Calculated properties

When GdCl3 (P63/m) is calculated with DFT-r2SCAN, the depth of the other spin channel's band edge below the valence band maximum is 0.00 eV and the energy separation between the spin-up and spin-down conduction band minima is 1.06 eV.

When Ag3UI2F6 (C2/m) is calculated with r²SCAN+U, the depth of the other spin channel's band edge below the valence band maximum is 0.00 eV and the energy separation between the spin-up and spin-down conduction band minima is 0.06 eV.

We ran r²SCAN+rVV10 on triclinic AgF₁₂P₂ (P-1) and found that its depth of the other spin channel's band edge below the valence band maximum is 0.14 eV and its energy separation between the spin-up and spin-down conduction band minima is 5.29 eV.

We ran r²SCAN+U on monoclinic Ge₂O₆V (C2/c) and found that its depth of the other spin channel's band edge below the valence band maximum is 1.59 eV and its energy separation between the spin-up and spin-down conduction band minima is 0.74 eV.

When triclinic MnAl₂(PO₄)₂(OH)₂·8H₂O (P-1) is calculated with r²SCAN+U, the depth of the other spin channel's band edge below the valence band maximum is 1.42 eV and the energy separation between the spin-up and spin-down conduction band minima is 0.11 eV.

We ran r²SCAN+U on monoclinic HO₇P₂V (P2₁) and found that its depth of the other spin channel's band edge below the valence band maximum is 1.79 eV and its energy separation between the spin-up and spin-down conduction band minima is 1.27 eV.

We ran DFT-r2SCAN on orthorhombic Al₇Mg₃O₂₂Si₄ (Amm2) and found that its depth of the other spin channel's band edge below the valence band maximum is 0.60 eV and its energy separation between the spin-up and spin-down conduction band minima is 3.20 eV.

When monoclinic Ce₂InRb₃Se₆ (C2/m) is calculated with r²SCAN+rVV10, the depth of the other spin channel's band edge below the valence band maximum is 1.55 eV and the energy separation between the spin-up and spin-down conduction band minima is 0.05 eV.

When tetragonal CuMoO₆Te (P-42₁m) is calculated with r²SCAN+U+rVV10, the depth of the other spin channel's band edge below the valence band maximum is 0.02 eV and the energy separation between the spin-up and spin-down conduction band minima is 1.79 eV.

We ran DFT-r2SCAN on cubic ClCs₄O₁₂ (Im-3) and found that its depth of the other spin channel's band edge below the valence band maximum is 0.42 eV and its energy separation between the spin-up and spin-down conduction band minima is 0.63 eV.

We ran r²SCAN+U on tetragonal CoFeMg₃₀O₃₂ (P4/mmm) and found that its depth of the other spin channel's band edge below the valence band maximum is 0.97 eV and its energy separation between the spin-up and spin-down conduction band minima is 0.94 eV.

We ran DFT-r2SCAN on monoclinic AmFr₅O₆ (C2/m) and found that its depth of the other spin channel's band edge below the valence band maximum is 0.92 eV and its energy separation between the spin-up and spin-down conduction band minima is 0.97 eV.

When trigonal Br₆Li₂Pa (P-31m) is calculated with r²SCAN+rVV10, the depth of the other spin channel's band edge below the valence band maximum is 2.37 eV and the energy separation between the spin-up and spin-down conduction band minima is 0.39 eV.

We ran r²SCAN+U on monoclinic AgO₇P₂V (P2₁/c) and found that its depth of the other spin channel's band edge below the valence band maximum is 0.98 eV and its energy separation between the spin-up and spin-down conduction band minima is 1.28 eV.

When monoclinic CoK₂O₁₂P₄ (Cc) is calculated with r²SCAN+U, the depth of the other spin channel's band edge below the valence band maximum is 0.57 eV and the energy separation between the spin-up and spin-down conduction band minima is 1.11 eV.

We ran r²SCAN+U on monoclinic Cl₁₀Cs₃Np₂O (C2/m) and found that its depth of the other spin channel's band edge below the valence band maximum is 0.53 eV and its energy separation between the spin-up and spin-down conduction band minima is 0.75 eV.

We ran r²SCAN+U on triclinic Ca₂O₇U₂ (P-1) and found that its depth of the other spin channel's band edge below the valence band maximum is 1.26 eV and its energy separation between the spin-up and spin-down conduction band minima is 0.52 eV.

When monoclinic CaNbO₇Si₂ (C2) is calculated with DFT-r2SCAN, the depth of the other spin channel's band edge below the valence band maximum is 3.49 eV and the energy separation between the spin-up and spin-down conduction band minima is 0.50 eV.

When triclinic C₆H₆CeNO₈S (P-1) is calculated with r²SCAN+rVV10, the depth of the other spin channel's band edge below the valence band maximum is 2.64 eV and the energy separation between the spin-up and spin-down conduction band minima is 0.01 eV.

When rhombohedral Br₄MgNi (R-3m) is calculated with r²SCAN+U+rVV10, the depth of the other spin channel's band edge below the valence band maximum is 0.24 eV and the energy separation between the spin-up and spin-down conduction band minima is 2.25 eV.

We ran r²SCAN+U on Li2Mn3O7 (P-1) and found that its depth of the other spin channel's band edge below the valence band maximum is 0.48 eV and its energy separation between the spin-up and spin-down conduction band minima is 0.45 eV.

When triclinic C₁₁H₁₉Cl₂FeN₂PS (P-1) is calculated with r²SCAN+rVV10, the depth of the other spin channel's band edge below the valence band maximum is 1.42 eV and the energy separation between the spin-up and spin-down conduction band minima is 0.63 eV.

We ran r²SCAN+rVV10 on ZnPuCl6 (P-31m) and found that its depth of the other spin channel's band edge below the valence band maximum is 0.39 eV and its energy separation between the spin-up and spin-down conduction band minima is 0.98 eV.

When tetragonal CeCu₂LaO₂Se₂ (P4mm) is calculated with DFT-r2SCAN, the depth of the other spin channel's band edge below the valence band maximum is 0.96 eV and the energy separation between the spin-up and spin-down conduction band minima is 0.39 eV.